Formula & Symmetry & System & Functional & Remark & Surface energy per unit area [J/m²] \\
\hline
VTa₃ (1 1 0) & No. 225 & thickness t = 4.5 Å & GGA-PBEsol & - & 2.5 \\
Si7C & I-42m & (100) surface, 10.3 Å film & GGA-PBEsol & - & 1.7 \\
CdLi₂Ge (1 1 0) & No. 225 & thickness t = 6.7 Å & r²SCAN & - & 0.7 \\
Rh₂MnSc (1 1 0) & No. 225 & thickness t = 8.7 Å & SevenNet-l3i5 (machine-learned potential) & - & 1.5 \\
Au₃TiMg₂ (1 0 1) & No. 123 & thickness t = 12.0 Å & GGA-PBEsol & - & 1.4 \\
La2RhGa & P21/m & (010) surface, 3.9 Å film & PET-OMAD-S (machine-learned potential) & - & 0.9 \\
AgSn4Se5 & I4/m & (110) surface, 13.0 Å film & r²SCAN & - & 0.3 \\
Fe₂HfGe (1 1 0) & No. 225 & thickness t = 4.2 Å & r²SCAN & doubtful & 1.6 \\
SrCoZnP & P4/nmm & (101) surface, 10.6 Å film & MACE-MPA-0 (machine-learned potential) & - & 0.7 \\
OsRb₂F₆ (1 1 1) & No. 225 & thickness t = 14.9 Å & GGA-PBEsol & - & 0.1 \\
In₂IrBa (0 0 1) & No. 63 & thickness t = 8.1 Å & GGA-PBEsol & - & 0.9 \\
ordered In₀.₄Ga₀.₆As₀.₂Sb₀.₈ (0 1 0) & No. 44 & thickness t = 6.6 Å & SevenNet-l3i5 (machine-learned potential) & - & 0.4 \\
Ag2GeSTe2 & Cmc21 & (010) surface, 7.3 Å film & HSE & - & 0.1 \\
Zn₅Pd (101̄0) & No. 189 & thickness t = 8.2 Å & HSE & doubtful: it includes the strain energy of another functional's geometry & 1.0 \\
Cs₂TeCl₄Br₂ (1 0 0) & No. 139 & thickness t = 11.3 Å & HSEsol & doubtful: it includes the strain energy of another functional's geometry & 0.1 \\
ordered Ba₀.₅Sr₀.₅Au₂ (1 0 0) & No. 71 & thickness t = 9.5 Å & GGA-PBEsol & - & 0.8 \\